Computed values

- Ba2CaPd3O6 (space group Fmmm), Bi replacing Pd (site 2 of 2), substituted fraction x = 1/6: PBEsol (remark: doubtful: the moment doesn't fit the electron count, so bands are partly filled on this k-mesh) total magnetization of the cell 0.852 Bohr magnetons, max. atomic spin moment ms 0.104 Bohr magnetons
- Sn4SeS3Te4 (space group Cm): HSE06 N(E) within ~0.4 eV of EF 0.175 states/eV per atom
- La2FeZnC (space group P4/mmm), Cd substituting for Zn, 1 in 6: SevenNet-0 (machine-learned potential) substitution energy E_sub -0.05 eV
- MgTaPt2 (space group P4/mmm), (110) surface, 12.1 Å film: MS1 N(E) within ~0.2 eV of EF 0.609 states/eV per atom
- Th2Ge, (101)-oriented film, with a thickness of about 12 Å: r2SCAN workfunction 3.01 eV
- Ir2ZnAl, (110)-oriented film, thickness ≈ 13 Å, Co substituted for the outermost Ir: PBEsol (remark: doubtful) N(E) within ~0.2 eV of EF 0.846 states/eV per atom
- HfRu2Ge (space group Fm-3m): r2SCAN+SOC (remark: doubtful: it includes the strain energy of another functional's geometry) ΔHf -0.70 eV per atom
- yttrium sesquisulfide (010) surface (space group Pnma), film thickness 3.8 Å: LDA VBM depth below vacuum 6.69 eV
- La2AgIn3 (space group P3m1), neutral vacancy on the La sublattice (site 2 of 2), 36 atoms per supercell: r2SCAN average outward breathing displacement of the defect's nearest neighbours -0.093 Å, largest displacement magnitude among host-lattice atoms 0.202 Å
- Y4GaAu3 (space group Cm): PET-OMAD-S (machine-learned potential) Debye temperature from elastic constants 194.2 K
- RuAl2 (space group Fddd), Fe replacing Al, substituted fraction x = 1/32: r2SCAN substitution energy E_sub 1.85 eV
- copper(II) molybdate-III (space group P-1): HSE06 (remark: not the ground state) theoretical widest DOS gap near the Fermi level EF 2.723 eV, theoretical ε(lowest unoccupied) − ε(highest occupied) 2.723 eV, max. atomic spin moment ms 0.769 Bohr magnetons
- CdHgS2 (space group I-42d), neutral Cu interstitial defect, 32-atom host supercell, chemical potentials taken from the elemental phases: LDA (remark: doubtful: it includes the strain energy of another functional's geometry) formation energy E_f 1.09 eV
- TaIrSi (space group Pnma), neutral C interstitial, 24-atom cell: HSE06 N(E) within ~0.4 eV of EF 0.226 states/eV per atom
- Ba3MnN3 (space group P63/m), (0001) surface, 13.6 Å film: BLYP workfunction 0.82 eV
- Na2ThAg2Se4 (001) surface (space group C2/m), film thickness 6.9 Å: HISS VBM depth below vacuum 4.54 eV
- Sc6P2S3O (space group P-1), Sb replacing P, substituted fraction x = 1/6: SOGGA11 (remark: doubtful: it includes the strain energy of another functional's geometry) substitution energy E_sub 2.52 eV
- HfTi4N (space group P-1): PBEsol N(E) within ~0.4 eV of EF 0.940 states/eV per atom
- BaTl2Cr2O8 (space group R-3m), neutral Tl on the Cr site, 26 atoms per supercell: HSE06 (remark: doubtful) total magnetization of the cell 1 Bohr magnetons, max. atomic spin moment ms 0.251 Bohr magnetons
- CaAg2Sn (space group Pmmn): v2-sregTM N(E) within ~0.2 eV of EF 0.223 states/eV per atom
- TaCoNiSi3 (space group R3m), Au replacing Co, substituted fraction x = 1/4: HISS (remark: doubtful: the average over energy may be far from the value at the Fermi level itself, and can even change the other way) N(E) within ~0.4 eV of EF 0.170 states/eV per atom
- Mg3Rh3In (space group R-3m), neutral In interstitial, 28-atom cell: SCAN+rVV10 N(E) within ~0.4 eV of EF 0.258 states/eV per atom
- Hf3Zr3GaBi2 (space group P-62m): r2SCAN-L N(E) within ~0.2 eV of EF 0.377 states/eV per atom
- wurtz-stannite AgCd2GaS4, Pt replacing Ag, substituted fraction x = 1/4: HSE06 substitution energy E_sub 1.57 eV